{"compound": "Sr6YAl(BO3)6", "space_group": "R-3", "system": "N replacing O (NO), Wyckoff site 18f, x = 0.03, y = 0.87, z = 0.15", "method": "HSE", "(+1/0) thermodynamic transition level above the valence band edge [eV]": 0.99, "(+1/0) thermodynamic transition level below the conduction band edge [eV]": 5.83, "(0/-1) thermodynamic transition level above the valence band edge [eV]": 2.84, "(0/-1) thermodynamic transition level below the conduction band edge [eV]": 3.98}
{"compound": "2H-SnS2", "space_group": "P-3m1", "system": "interstitial H, in the growth that favours it most", "method": "r2SCAN+rVV10 with HSE06 band edges", "remark": "further charges may be stable", "formation energy at the VBM for charge state +1 [eV]": -0.46, "formation energy at the VBM for charge state -1 [eV]": 4.18}